Calculated properties

crystal; symmetry; functional; remark; result
orthorhombic sodium palladium selenide (Na2PdSe2); Cmc2_1; HSE06; -; calculated band gap 1.55 eV
rhombohedral Mn-Ag-Au-Al compound MnAgAu4Al2; R-3m; r²SCAN; metallic, and in good metals electrons carry most of the heat; "Pugh's ductility index (B/G) 6.90; vl 3.51 km s⁻¹; transverse speed of sound 1.22 km s⁻¹; average elastic wave velocity vm 1.39 km s⁻¹; Debye characteristic temperature 163 K; lower limit of lattice thermal conductivity 0.51 W/m·K"
cubic Ti-Ir-Pt compound Ti6IrPt; Pm-3; r²SCAN; -; "ε″ (interband, 3 eV) 11; ε″ (interband, 5 eV) 9.4"
hexagonal Zr-Ru-In compound Zr6RuIn2; P-62m; r²SCAN; -; "product of resistivity and electron mean free path along the least favourable axis 25.8 ×10⁻¹⁶ Ω m²; transport spin polarization 18 %"
orthorhombic erbium cobalt silicide (ErCo3Si2); Imma; r²SCAN; -; "ε″ (interband, 0.5 eV) 62; ε″ (interband, 0.75 eV) 39; ε″ (interband, 1 eV) 32; ε″ (interband, 1.25 eV) 28; ε″ (interband, 1.5 eV) 26; ε″ (interband, 2 eV) 17"
monoclinic silver nickel rhodium oxide (Ag2Ni2RhO6); C2/m; HSE06; -; "max abs(m) in Ni atomic spheres 1.05 Bohr magnetons; max abs(m) in Rh atomic spheres 0.57 Bohr magnetons; max abs(m) in O atomic spheres 0.16 Bohr magnetons"
monoclinic V-Pd-Cu compound VPd6Cu2; C2/m; r²SCAN; -; largest magnetic moment from the spin density integrated over an atomic sphere 1.32 Bohr magnetons
orthorhombic yttrium rhenium carbide (Y2ReC2); Pnma; r²SCAN; -; "avg. Bader charge (Y) 1.73 e; avg. Bader charge (Re) 0.00 e; avg. Bader charge (C) -1.73 e"
monoclinic Ba5TeS4; C2/m; r2SCAN+rVV10; -; "b-axis hole effective mass 0.42 m₀; hole effective mass mh* at 7° from [100] 2.4 m₀; effective hole mass along a direction tilted 7° from the normal to the a–b plane 9.1 m₀"
monoclinic Mg-Pd-Al compound Mg2Pd2Al; C2/c; r²SCAN; -; "mean Mg Bader volume 6.6 Å3; mean Pd Bader volume 30.8 Å3; mean Al Bader volume 12.4 Å3"
CrBO3; R-3c; r2SCAN+U; -; "electric field gradient Vzz at Cr -1.10 ×10²¹ V/m²; asymmetry parameter of the electric field gradient at Cr 0.00; magnitude of e²qQ/h at the Cr site 3.98 MHz; Cr NQR frequency ν_NQR (highest line) 1.99 MHz; electric field gradient Vzz at B 2.81 ×10²¹ V/m²; asymmetry parameter of the electric field gradient at B 0.00"
orthorhombic scandium indium oxide (Sc2InO); Cmcm; r²SCAN; -; "ε″ (interband, 0.5 eV) 40; ε″ (interband, 0.75 eV) 27; ε″ (interband, 1 eV) 24; ε″ (interband, 1.25 eV) 21; ε″ (interband, 1.5 eV) 20; ε″ (interband, 2 eV) 17"
rhombohedral La8As4PSe3; R-3m; r2SCAN+rVV10; -; "reflectance (λ = 450 nm) 28 %; reflectance (λ = 550 nm) 29 %; reflectance (λ = 633 nm) 25 %; reflectance (λ = 650 nm) 24 %"
Cr3B7O13F; F-43c; r2SCAN+U shifted to the HSE06 gap; -; "zero-frequency electronic refractive index 1.67; optical dielectric constant 2.80; real refractive index (589 nm) 1.69; reciprocal dispersive power 74; energy at which direct absorption first reaches 1 per micrometre 4.84 eV; calculated onset–gap separation (E_onset − E_gap) 0.01 eV"
NbCoIrZn; F-43m; r²SCAN; metallic, and in good metals electrons carry most of the heat; "Pugh's ductility index (B/G) 2.85; vl 5.16 km s⁻¹; transverse speed of sound 2.52 km s⁻¹; average elastic wave velocity vm 2.83 km s⁻¹; Debye characteristic temperature 348 K; lower limit of lattice thermal conductivity 0.97 W/m·K"
tetragonal Nb-V-Mn compound NbV2Mn3; P4/mmm; r²SCAN; -; "ε″ (interband, 3 eV) 19; ε″ (interband, 5 eV) 10"
monoclinic Ni-Au-Zn compound NiAuZn; P2_1/m; r²SCAN; -; "ε1 at 633 nm -2.7; imaginary part of the relative permittivity at 633 nm 21"
monoclinic AlP2O6F; C2/c; r²SCAN; -; energy offset between the first and second valence bands 0.11 eV
rhombohedral manganese germanide (Mn3Ge2); R-3m; r²SCAN; -; "intraband plasma frequency 1.89 eV; Fermi velocity vF (rms) 2.25 ×10⁵ m/s; resistivity–mean free path product (ρλ) 33.1 ×10⁻¹⁶ Ω m²; ωp,min 1.78 eV; Drude plasma energy (maximum over directions) 2.08 eV; product of resistivity and electron mean free path along the most favourable axis 28.2 ×10⁻¹⁶ Ω m²"
hexagonal Zr-Pd-Al compound Zr2Pd3Al; P6_3/mmc; r²SCAN; -; "ε″ (interband, 0.5 eV) 96; ε″ (interband, 0.75 eV) 66; ε″ (interband, 1 eV) 47; ε″ (interband, 1.25 eV) 36; ε″ (interband, 1.5 eV) 29; ε″ (interband, 2 eV) 19"
rhombohedral indium gallium germanide (InGa2Ge); R-3m; r²SCAN; -; "number of electrons in occupied 5s states per In atom 1.3; mean energy of the filled indium 5s states measured from the Fermi level -4.65 eV; number of electrons in occupied 5p states per In atom 1.5; mean energy of the filled indium 5p states measured from the Fermi level -3.62 eV; number of electrons in occupied 4s states per Ga atom 1.2; mean energy of the filled gallium 4s states measured from the Fermi level -5.75 eV"
Hf2Pd5Pt5; C2/m; r²SCAN; -; "reflectance (λ = 450 nm) 56 %; reflectance (λ = 550 nm) 56 %; reflectance (λ = 633 nm) 57 %; reflectance (λ = 650 nm) 58 %"
orthorhombic calcium indium aluminum sulfide (CaInAlS4); Cmcm; r²SCAN; -; "shear modulus 18.7 GPa; tensile modulus 50.6 GPa; Poisson's ratio (μ) 0.35; mass per unit volume 3.04 g/cm^3; bulk modulus (K) 55.7 GPa; universal anisotropy index A^U 2.8"
LiTbTe2; P-3m1; r2SCAN+rVV10 shifted to the HSE06 gap; 4f levels left out; "calculated onset–gap separation (E_onset − E_gap) 0.84 eV; energy at which direct absorption first reaches 10 per micrometre 2.46 eV; linear absorption coefficient (direct transitions, 589 nm) 0.00 per μm; ideal solar cell efficiency for a 0.5 μm thick absorber with direct absorption only 9.2 %"
orthorhombic vanadium chromium germanide (V12CrGe3); Pmmm; r²SCAN; -; "3d-projected local density of states at the Fermi level per eV per vanadium atom 1.00; 3d-projected local density of states at the Fermi level per eV per chromium atom 0.42; 4s-projected local density of states at the Fermi level per eV per germanium atom 0.015; 4p-projected local density of states at the Fermi level per eV per germanium atom 0.10"
rhombohedral Zr-Co-Ni compound Zr3Co8Ni; R3m; r²SCAN; -; "electric field gradient Vzz at Ni -0.14 ×10²¹ V/m²; asymmetry parameter of the electric field gradient at Ni 0.00; magnitude of e²qQ/h at the Ni site 0.547 MHz; Ni NQR frequency ν_NQR (highest line) 0.274 MHz"
trigonal barium magnesium manganese hydride (BaMg2MnH8); P-3m1; r²SCAN; -; E_f -0.38 eV/atom
monoclinic Sn6PTe3S2; C2/m; r2SCAN+rVV10; -; "C_abs/V of a small sphere in water (400–700 nm) 8.7 μm²/μm³; C_abs/V of a small sphere in water (700–1350 nm) 1.8 μm²/μm³"
tetragonal rubidium copper bromide (Rb2CuBr7); I4/mmm; r2SCAN+rVV10; -; energy offset between the first and second valence bands 0.00 eV
monoclinic rubidium aluminum sulfide (Rb3AlS3); C2/m; r2SCAN+rVV10; -; E_f -1.49 eV/atom
orthorhombic potassium sodium neptunium oxide (KNa2NpO5); Immm; r2SCAN shifted to the HSE06 gap; -; "energy at which direct absorption first reaches 1 per micrometre 4.22 eV; calculated onset–gap separation (E_onset − E_gap) 1.05 eV; energy at which direct absorption first reaches 10 per micrometre 4.27 eV; linear absorption coefficient (direct transitions, 589 nm) 0.00 per μm; ideal solar cell efficiency for a 0.5 μm thick absorber with direct absorption only 0.2 %"
orthorhombic Cs-Rb-Tl-Bi compound CsRb2TlBi2; Ibam; r2SCAN+rVV10; -; "dNN(Tl–Bi) 3.06 Å; dNN(Rb–Bi) 3.66 Å; dNN(Cs–Bi) 3.88 Å"